Simulation summary

Q: What does PET-OMAD-S (machine-learned potential) give for Ga substituting for Si in Rh2CuSi [P4/mmm] (substitution level 1/8)?
A: The substitution energy E_sub is 0.79 eV.

Task: estimate the optPBE-vdW result for Ag substituting for Au in Sr2AuGa4Ge3 [P-4m2] (1 in 4) (remark: doubtful: it includes the strain energy of another functional's geometry).
Answer: substitution energy E_sub 0.69 eV

Q: What does DFT (PBEsol) give for ScNb2B6(10-10) surface [P6/mmm] (18.6-Å-thick slab)?
A: The density of states within about 0.2 eV of the Fermi energy is 0.219 states/eV per atom.

Task: estimate the r2SCAN meta-GGA result for SnGe [P-1].
Answer: unit-cell edge length a 4.337 Å, b-axis length 7.515 Å and c lattice constant 11.39 Å

Q: What does DFT (PBEsol) give for Zr2Nb2C3 [C2/m]?
A: The density of states within about 0.4 eV of the Fermi energy is 0.322 states/eV per atom, the G_H is 140.5 GPa, the VRH-averaged elastic modulus E is 344.9 GPa, the polycrystalline Poisson's ratio ν (Hill average) is 0.227, the polycrystalline longitudinal elastic wave velocity v_l is 7.475 km/s and the speed of sound (shear waves, polycrystal) is 4.441 km/s.

Q: What does HSE06 hybrid DFT give for Sb substituting for Pt (next to 6 S) in a sheet of Pt3SeS5 (substitution level 1/9) (remark: doubtful)?
A: The ionization potential is 4.91 eV.

Task: estimate the HSE06 hybrid DFT result for Mg2Cd3Se2Te3(1 0 0) surface [I-4m2] (6.7-Å-thick slab).
Answer: E_vac − E_CBM 3.60 eV

Q: What does HSE06 hybrid DFT give for Gd2Bi2S3O3 [Cm]?
A: The largest on-site spin moment is 6.846 μB.

Q: What does HSE06 hybrid DFT give for Si substituting for Ge in Mo4GaGeC2 [P-6m2] (substitution level 1/4)?
A: The substitution energy E_sub is -0.22 eV.

Task: estimate the r2SCAN meta-GGA result for a neutral Cu-site vacancy in Ta3Cu [Pm-3n] (32-atom supercell).
Answer: average nearest-neighbor outward relaxation at the defect site -0.015 Å and largest displacement magnitude among host-lattice atoms 0.027 Å

Task: estimate the PBEsol+DMFT result for Ni substituting for Co (site 3 of 3) in Fe2Co3Pd [P3m1] (16.7% Ni substitution).
Answer: largest screened d-shell local moment in the paramagnetic phase 2.134 μB and instantaneous d-shell moment (maximum over sites) 2.544 μB

Q: What does TM give for Ga4Al4N5As3 [Cm]?
A: The density of states within about 0.4 eV of the Fermi energy is 0.076 states/eV per atom.

Task: estimate the DFT (PBEsol) result for Sn substituting for Si (next to 2 Fe and 7 Zr) in Zr3Fe2Si3 [Cmcm] (substitution level 1/18).
Answer: substitution energy E_sub 1.22 eV

Q: What does DFT-LDA give for MgMnCu2S4(1 0 0) surface [I-42m] (10.6-Å-thick slab)?
A: The work function Φ is 5.30 eV.

Q: What does DFT (PBEsol) give for Cs2NaTiF6(1 1 0) surface [Fm-3m] (12.3-Å-thick slab)?
A: The surface energy σ is 0.34 J m-2.

Q: What does mBEEF give for A15 Cr3Rh?
A: The density of states within about 0.4 eV of the Fermi energy is 1.368 states/eV per atom.